According to r2SCAN+U, K2Cu3PdF12 (C2) has a calculated direct gap Eg^dir of 2.43 eV.
According to r²SCAN, cubic LaMgZn2 (No. 225) has an average Bader charge of La of 1.18 e, an average Bader charge of Mg of 1.41 e and an average Bader charge of Zn of -1.30 e.
According to r²SCAN, tetragonal LaIrSbO (No. 129) has a DOS(EF) of 0.31 per eV per atom.
At the r²SCAN level, triclinic La3Re2O9 (No. 2) shows a DOS effective mass md* of the conduction band of 4.6 m_0, an effective DOS Nc (T = 300 K) of 2.5e+20 cm^-3, an energy separation to the next conduction band of 0.25 eV, a hole effective mass of 11 m_0, a valence band DOS mass of 9.4 m_0 and a hole effective density of states (Nv) at room temperature of 7.2e+20 cm^-3.
According to r²SCAN, monoclinic Au4Sn (No. 12) has an average Bader volume of Au of 19.1 Å³ and an average Bader volume of Sn of 17.1 Å³.
According to r2SCAN+rVV10, LiTlHfCl6 (P-31c) has an average Bader charge of Li of 0.91 e, an average Bader charge of Tl of 0.80 e, an average Bader charge of Hf of 2.51 e and an average Bader charge of Cl of -0.70 e.
At the r2SCAN + spin-orbit coupling level, orthorhombic Rb2MnS3 (No. 64) shows a magnetocrystalline anisotropy K of 0.086 MJ/m³, an anisotropy energy E_ani of 0.095 meV per magnetic atom and a spin-only magnetisation of 0.20 T.
According to r²SCAN, hexagonal ordered RhZn2Ge0.5Si0.5 (No. 187) has an average Bader charge of Rh of -1.14 e, an average Bader charge of Zn of 0.38 e, an average Bader charge of Ge of 0.20 e and an average Bader charge of Si of 0.55 e.
At the r²SCAN level, tetragonal iron chromite (No. 141) shows a mean local plus induced spin moment per Fe atom of 3.88 Bohr magnetons and a mean local plus induced spin moment per Cr atom of 2.94 Bohr magnetons.
At the HSE06 level, trigonal Nb3SBr3Cl4 (No. 156) shows a calculated electronic band gap of 1.62 eV.
At the r2SCAN+U shifted to the HSE06 gap level, huntite-type samarium ferroborate (remark: 4f levels left out) shows a photon energy hν at the 1 per micron onset of direct absorption of 3.87 eV, a calculated optical absorption onset relative to Eg of 0.11 eV, a photon energy hν at the 10 per micron onset of direct absorption of 4.20 eV, a direct contribution to the absorption coefficient at 589 nm of 0.00 per μm and an ideal solar cell efficiency for a 0.5 μm thick absorber with direct absorption only of 0.2 %.
According to HSE06, monoclinic C8H14 (No. 14) has a calculated electronic band gap of 5.84 eV.